{"formula": "CpH adsorbed on Si-terminated Mo3Si(110)", "xc": "detailed balance with unit sticking on rev-vdW-DF2", "remark": "this method missed its lab check on binding energies", "log10(k_des/s⁻¹) at 200 °C": 4.8, "log10(k_des/s⁻¹) at 300 °C": 7.1, "log10(k_des/s⁻¹) at 400 °C": 8.8}
{"formula": "second transition state in the aqueous cleavage of the Si-O bond of Si(NH2)(OH)2-OSiH3 (a cluster model of silicon oxynitride) by OH⁻", "case": "3 further explicit waters, etchant at 1 mol/L, associative path; at this point: Si-O breaks", "xc": "ωB97M-V/SMD//B3LYP-D4", "Wiberg bond index (WBI) for the Si-O bond to the departing group": 0.23, "charge of the central Si in Knizia's intrinsic atomic orbital scheme [e]": 1.84, "leaving-oxygen IAO charge [e]": -1.04}
{"formula": "gaseous RuOI2⁻", "case": "doublet, anion of: diiodooxoruthenium", "xc": "ωB97X-D3(BJ)", "R_Ru–O [angstrom]": 1.635, "Ru(center)–I(ligand) distance [angstrom]": 2.583, "I–Ru–I angle [°]": 120, "bond angle ∠(I–Ru–O) [°]": 120}
{"formula": "adsorbate-free Cu (111) facet", "case": "C atom (bonded to 3 H and N; one of 4 alike) of intact adsorbed SiMe2(NMe2)2, adsorbed at a surface density of 1.14 × 10¹⁴ per cm²", "xc": "PBEsol ΔSCF on r2SCAN+rVV10 geometries", "remark": "not checked against measurements; the hole is probably overscreened in this small cell", "ΔBE(C 1s) vs. C bonded to 3 H and N in Me2Si(NMe2)2(g) after adding Φ of the adsorbate-free surface [eV]": -0.36}